{"compound": "4H-silicon carbide", "space_group": "P63mc", "system": "rhodium-on-silicon substitution (Rh_Si), 4H polytype, Si(h) site, q = +1, no phonon-carrier scattering, directionally averaged", "method": "HSE06 (partly with r²SCAN force constants) + T-matrix and Boltzmann transport", "remark": "the same calculation in r2SCAN missed its lab check on dopants that give free carriers; the defect's scattering is probably a little low; rough, as it's largely extrapolated to long waves; from a small supercell, whose images affect the defect strongly", "lattice thermal conductivity at 300 K for a defect concentration of 1 × 10²¹ cm⁻³ [W/m·K]": 64.5}
{"compound": "rhombohedral indium gallium zinc oxide", "space_group": "R3m", "system": "vanadium-on-zinc substitution, ordered structure, charge state +3, phonon-carrier scattering neglected, defect concentration 1×10²⁰ cm⁻³, directionally averaged", "method": "HSE06 (partly with r²SCAN force constants) + T-matrix and Boltzmann transport", "remark": "the same calculation in r2SCAN missed its lab check on dopants that give free carriers; the defect's scattering is probably a little low; the real, disordered material conducts heat much less well", "LTC at 300 K with the defect modelled solely by changes in interatomic force constants [W/m·K]": 17.3}
{"compound": "indium(III) phosphide", "system": "oxygen-on-phosphorus substitution (O_P), uncharged, spin moment 1 μB per defect, 1e20 defects per cm³", "method": "PBEsol (partly with r²SCAN force constants) + T-matrix and Boltzmann transport", "remark": "the same calculation in r2SCAN missed its lab check; leaves out scattering by the defect's spin or reorientation", "lattice thermal conductivity at 300 K with defect scattering from the mass difference only [W/m·K]": 49.2, "LTC at 300 K with the defect modelled solely by changes in interatomic force constants [W/m·K]": 35.2}
{"compound": "alpha-Ga2O3", "space_group": "R-3c", "system": "H on O's site, charge +1, no free-carrier scattering, averaged over directions", "method": "PBEsol (partly with r²SCAN force constants) + T-matrix and Boltzmann transport", "remark": "the same calculation in r2SCAN missed its lab check on dopants that give free carriers; the defect's scattering is probably a little low", "κ_lat(300 K) at a defect concentration of 1×10¹⁷ cm⁻³ [W/m·K]": 15.3, "phonon thermal conductivity at 300 K and a defect density of 1 × 10¹⁸ cm⁻³ [W/m·K]": 15.2, "lattice thermal conductivity at 300 K for a defect concentration of 1 × 10¹⁹ cm⁻³ [W/m·K]": 15.1, "lattice contribution to the thermal conductivity at 300 K with 1 × 10²⁰ defects per cm³ [W/m·K]": 14.3, "lattice thermal conductivity at 300 K for a defect concentration of 1 × 10²¹ cm⁻³ [W/m·K]": 10.2}